Calculated properties

Calculations on an O vacancy with added S near the interface of amorphous SiO2 on amorphous InGaZnO4 (0.3 Å into the amorphous SiO2 from interface 1) with TASK (remark: one site in one model; one charge is only metastable; includes a wider rearrangement of the stack; its depth differs with its charge; the same calculation in HSE06 missed its lab check) yield a transition level above valence band of amorphous InGaZnO4 (+3/+2) of -0.82 eV.
Calculations on zinc substituting for aluminum near the interface of amorphous Al2O3 on amorphous InGaZnO4 (at a depth of 5.0 Å in amorphous Al2O3 from interface 1, 5-fold coordinated by O) with TASK (remark: one site in one model; one charge is only metastable; the glass itself may hold the carrier; the same calculation in HSE06 missed its lab check) yield a transition level above valence band of amorphous InGaZnO4 (+1/0) of -0.22 eV.
With r2SCAN, we obtain for defect complex of Sn_Ga and F near the interface of amorphous HfO2 on amorphous InGaZnO4 (d_int = 1.1 Å (in a-InGaZnO4, from interface #1)) (remark: one site in one model; a metastable level in HSE06; the glass itself may hold the carrier; the passivant doesn't stay bonded at the defect; includes a wider rearrangement of the stack; involves a charge at which the stack's own anions bond to each other; the same calculation in HSE06 missed its lab check) a transition level above valence band of amorphous InGaZnO4 (+2/+1) of 0.70 eV.